{"compound": "CaB12Cl12", "space_group": "C2/c", "method": "r2SCAN+rVV10", "closest B–B contact distance [Å]": 1.76, "B–Cl nearest-neighbor distance [Å]": 1.77, "Ca–Cl nearest-neighbor distance [Å]": 2.84}
{"compound": "Fr3Cd2Cl7", "space_group": "I4/mmm", "method": "r2SCAN+rVV10", "electron effective mass in the ab plane [m_e]": 0.36, "conduction-band effective mass along c [m_e]": 1.4}
{"compound": "R1 phase of Au3Zn", "method": "r2SCAN", "occupation n_5d per Au atom": 9.8, "barycentre of the filled part of the Au 5d band referenced to the Fermi energy [eV]": -4.76, "occupation n_3d per Zn atom": 10, "barycentre of the filled part of the Zn 3d band referenced to the Fermi energy [eV]": -7.78}
{"compound": "rhombohedral PdPtAu2", "space_group": "R3m, no. 160", "method": "r2SCAN", "colour parameter L*": 84, "CIELAB red-green coordinate a*": 0.00, "CIELAB b*": 5, "C*ab": 5}